Simulation summary

[HSE06] Mg_Ga substitutional defect at the interface between Pd(001) and GaAs(001), 1.56·10¹⁴ at./cm² (remark: an idealized interface; the same calculation in r2SCAN failed its lab check on Si and Ge): energy relative to the main interface site (in place of Ga, in the interior of GaAs) = 0.64 eV, energy relative to the main interface site (in place of Ga, in the third atomic layer of GaAs) = 0.00 eV
[r²SCAN] P in place of Ge at the interface of NiGe(010) on Ge(001), 1.55×10¹⁴ per cm² (remark: a lone dopant may differ; an idealized interface; this method failed its lab check): energy relative to the main interface site (in place of Ge, in the third atomic layer of NiGe) = 0.29 eV, energy relative to the main interface site (in place of Ge, in the interior of NiGe) = 0.23 eV
[HSE06] P_Si at the rough SiO2/Si(001) interface, 1.69·10¹⁴ at./cm² (remark: another sort of site lies lower; a nearly equal site gives another shift; energies inside the oxide are probably several eV too high; an idealized interface; this method failed its lab check): energy relative to the main interface site (in place of Si, in the interior of Si) = 0.10 eV, energy relative to the main interface site (in place of Si, in the third atomic layer of Si) = 0.04 eV, energy relative to the main interface site (in place of Si, in the second atomic layer of Si) = 0.00 eV, energy relative to the main interface site (in place of O, in the interface) = -0.25 eV, energy relative to the main interface site (in place of Si, in the interior of SiO2) = 4.91 eV
[r²SCAN] As substituting for Si at the type-A NiSi2(111)/Si(111) interface, 1.95·10¹⁴ at./cm² (remark: an idealized interface; this method failed its lab check): energy relative to the main interface site (in place of Si, in the interior of NiSi2) = 0.87 eV
[r²SCAN] O_i at the NiSi0.5Ge0.5(10-1)/Si0.5Ge0.5(111) interface, 1.88·10¹⁴ at./cm² (remark: another sort of site lies lower; an idealized interface; this method failed its lab check): energy relative to the main interface site (as an interstitial, in the interior of Si0.5Ge0.5) = 0.58 eV, energy relative to the main interface site (as an interstitial, in the interface) = 0.00 eV, energy relative to the main interface site (as an interstitial, in the interior of NiSi0.5Ge0.5) = 3.32 eV, energy relative to the main interface site (in place of Ni, in the interior of NiSi0.5Ge0.5) = 2.21 eV
[HSE06] tellurium impurity on the Si site at a graded Si(001)/SiO2 interface, 1.69·10¹⁴ at./cm² (remark: another sort of site lies lower; energies inside the oxide are probably several eV too high; a lone dopant may differ; an idealized interface; this method failed its lab check): energy relative to the main interface site (in place of Si, in the interior of Si) = 0.88 eV, energy relative to the main interface site (in place of Si, in the first atomic layer of Si) = 0.00 eV, energy relative to the main interface site (in place of O, in the interface) = -0.45 eV, energy relative to the main interface site (in place of Si, in the interior of SiO2) = 6.24 eV
[HSE06] Sn_Ga or Sn_In at the In0.25Ga0.75N/GaN(0001) interface, 2.85·10¹⁴ at./cm²: energy relative to the main interface site (in place of Ga, in the interior of GaN) = 0.27 eV, energy relative to the main interface site (in place of Ga, in the first atomic layer of GaN) = 0.01 eV, energy relative to the main interface site (in place of In, in the second atomic layer of In0.25Ga0.75N) = 0.00 eV, energy relative to the main interface site (in place of In, in the interior of In0.25Ga0.75N) = 0.01 eV
[HSE06] S incorporated on the As sublattice at the Al0.25Ga0.75As-on-GaAs(001) interface, 1.56·10¹⁴ at./cm²: energy relative to the main interface site (in place of As, in the interior of GaAs) = 0.08 eV, energy relative to the main interface site (in place of As, in the second atomic layer of GaAs) = 0.09 eV, energy relative to the main interface site (in place of As, in the first atomic layer of Al0.25Ga0.75As) = 0.00 eV, energy relative to the main interface site (in place of As, in the interior of Al0.25Ga0.75As) = 0.00 eV
[r²SCAN] S_Si at the rough SiO2/Si(001) interface, 1.69·10¹⁴ at./cm² (remark: another sort of site lies lower; energies inside the oxide are probably several eV too high; a lone dopant may differ; an idealized interface; this method failed its lab check): energy relative to the main interface site (in place of Si, in the interior of Si) = 1.31 eV, energy relative to the main interface site (in place of Si, in the third atomic layer of Si) = 1.11 eV, energy relative to the main interface site (in place of Si, in the first atomic layer of Si) = 2.45 eV, energy relative to the main interface site (in place of Si, in the second atomic layer of Si) = 0.00 eV, energy relative to the main interface site (in place of O, in the interface) = -1.47 eV, energy relative to the main interface site (in place of O, in the interior of SiO2) = -0.98 eV
[r²SCAN] Ge_Si substitutional defect at the interface between Al(001) and Si(001), 1.69·10¹⁴ at./cm² (remark: the contact is strongly strained; an idealized interface; this method failed its lab check): energy relative to the main interface site (in place of Si, in the interior of Si) = 0.19 eV, energy relative to the main interface site (in place of Si, in the sixth atomic layer of Si) = 0.19 eV, energy relative to the main interface site (in place of Si, in the third atomic layer of Si) = 0.18 eV, energy relative to the main interface site (in place of Si, in the second atomic layer of Si) = 0.19 eV, energy relative to the main interface site (in place of Si, in the first atomic layer of Si) = 0.00 eV, energy relative to the main interface site (in place of Al, in the first atomic layer of Al) = 0.04 eV
[r²SCAN] GaAs on Ge(001) with B incorporated on Ge sites at the interface, 1.55·10¹⁴ at./cm²: energy relative to the main interface site (in place of Ge, in the interior of Ge) = 0.05 eV, energy relative to the main interface site (in place of Ge, in the seventh atomic layer of Ge) = 0.05 eV, energy relative to the main interface site (in place of Ge, in the third atomic layer of Ge) = 0.10 eV, energy relative to the main interface site (in place of Ge, in the second atomic layer of Ge) = 0.00 eV, energy relative to the main interface site (in place of Ge, in the first atomic layer of Ge) = 0.08 eV
[r²SCAN] H_i at the PtSi(110)/Si0.5Ge0.5(111) interface, 1.25·10¹⁴ at./cm² (remark: another sort of site lies lower; an idealized interface; this method failed its lab check): energy relative to the main interface site (as an interstitial, in the interior of Si0.5Ge0.5) = 1.58 eV, energy relative to the main interface site (as an interstitial, in the interface) = 0.00 eV, energy relative to the main interface site (in place of Pt, in the interior of PtSi) = 1.15 eV, energy relative to the main interface site (as an interstitial, in the interior of PtSi) = 1.50 eV, energy relative to the main interface site (in place of Si, in the interior of PtSi) = 0.98 eV
[HSE06] H (interstitial) at the boundary between the Si0.75Ge0.25 layer and the underlying Si(110), 1.19·10¹⁴ at./cm² (remark: the alloy is an ordered stand-in): energy relative to the main interface site (as an interstitial, in the interior of Si) = 0.01 eV, energy relative to the main interface site (as an interstitial, in the interface) = 0.00 eV, energy relative to the main interface site (as an interstitial, in the interior of Si0.75Ge0.25) = 0.01 eV
[r²SCAN] substitutional La on the Co site at the CoSi2(001)/Si(001) interface (7-fold model), 1.69·10¹⁴ at./cm² (remark: another sort of site lies lower; the contact is strongly strained; an idealized interface; this method failed its lab check): energy relative to the main interface site (in place of Co, in the interface) = 0.00 eV, energy relative to the main interface site (as an interstitial, in the interface) = -0.06 eV, energy relative to the main interface site (in place of Co, in the interior of CoSi2) = 5.19 eV, energy relative to the main interface site (in place of Si, in the interior of CoSi2) = 4.86 eV
[HSE06] N substituting for Ge or Si at the NiSi0.5Ge0.5(10-1)/Si0.5Ge0.5(111) interface, 1.88·10¹⁴ at./cm² (remark: another sort of site lies lower; a nearly equal site gives another shift; an idealized interface; the same calculation in r2SCAN failed its lab check): energy relative to the main interface site (in place of Si, in the interior of Si0.5Ge0.5) = 1.79 eV, energy relative to the main interface site (in place of Si, in the third atomic layer of Si0.5Ge0.5) = 1.53 eV, energy relative to the main interface site (as an interstitial, in the interface) = -0.77 eV, energy relative to the main interface site (in place of Ge, in the first atomic layer of NiSi0.5Ge0.5) = 0.00 eV, energy relative to the main interface site (in place of Ge, in the interior of NiSi0.5Ge0.5) = 3.31 eV
[r²SCAN] PtSi(001)/Si(001) interface with Se substituted for Si, 0.84·10¹⁴ at./cm² (remark: an idealized interface; this method failed its lab check): energy relative to the main interface site (in place of Si, in the interior of Si) = 1.95 eV, energy relative to the main interface site (in place of Si, in the seventh atomic layer of Si) = 1.77 eV, energy relative to the main interface site (in place of Si, in the third atomic layer of Si) = 0.57 eV, energy relative to the main interface site (in place of Si, in the second atomic layer of Si) = 0.14 eV, energy relative to the main interface site (in place of Si, in the first atomic layer of Si) = 0.00 eV, energy relative to the main interface site (as an interstitial, in the interface) = -0.09 eV